We ran DFT (r2SCAN) on IrAu3Zn4 (Im-3m) and found that its volume is 15.0 Å³ per atom.